MgZn₇Se₈ (F-43m, no. 216), substitutional Rh on the Mg site (Rh_Mg), ordered alloy by DFT (r2SCAN) => minimum Rh–Se interatomic distance in charge state +2 2.39 Å, Rh off-site displacement, q = +2 0.02 Å, minimum Rh–Se interatomic distance in charge state +1 2.41 Å, Rh off-site displacement, q = +1 0.05 Å, minimum Rh–Se interatomic distance in charge state 0 2.51 Å, Rh off-site displacement, q = 0 0.01 Å
orthorhombic Sb₂Se₃, substitutional Rh on the Sb site (Rh_Sb), Wyckoff position 4c, coordinated by 5 Se at an average distance of 2.84 Å by DD-RSH-CAM (remark: this charge state isn't settled) => minimum Rh–Se interatomic distance in charge state -4 2.42 Å, Rh off-site displacement, q = -4 1.88 Å